According to r2SCAN on r2SCAN+rVV10 geometries, a surface Cu atom (bonded to 8 Cu, and to Br of the adsorbate; level with the adsorbate-free surface's top heavy atom; one of 4 alike) beside reacted HBr (split into Br (on Cu) and H (on Cu)) on bare (100)-oriented copper surface (coverage 0.99 per nm²) (remark: other products may be lower) has a ground-state Bader charge of Cu of 0.10 e and a net Bader charge of the core-ionized copper atom, core-hole charge included of 0.58 e.
According to r2SCAN on r2SCAN+rVV10 geometries, a surface Cu atom (bonded to O, and to N of the adsorbate; 0.4 Å below the adsorbate-free surface's top heavy atom) beside reacted SiH2(NEt2)2 (split into C8H21N2Si (on Cu and O) and H (on Cu)) on clean Cu2O(111) (coverage 0.81 per nm²) (remark: another termination may be more stable; the surface is metastable, as it has a lower form; includes a rearrangement of the slab; other products may be lower) has a ground-state Bader charge of Cu of 0.54 e and a net Bader charge of the core-ionized copper atom, core-hole charge included of 1.13 e.
At the DFT (r2SCAN) level, Ba on Hf's site next to interstitial Cu in monoclinic HfO2 in P21/c (charge -1, atom: Cu with 4 O at 1.96 to 2.09 Å and 3 Hf at 2.50 to 2.80 Å, part of the defect) shows a ground-state Bader charge of Cu of 0.64 e.